Computed values

Q: What does r²SCAN+rVV10 give for the lanthanum gallium oxide La3GaO [C2/m, No. 12]?
A: The ΔH_f is -1.48 eV per atom.

Q: What does r2SCAN give for intermetallic TaSn2 [Fddd, No. 70]?
A: The Ta 5d PDOS at E_F (states/eV/Ta atom) is 0.76, the Sn 5s PDOS at E_F (states/eV/Sn atom) is 0.029 and the Sn 5p PDOS at E_F (states/eV/Sn atom) is 0.33.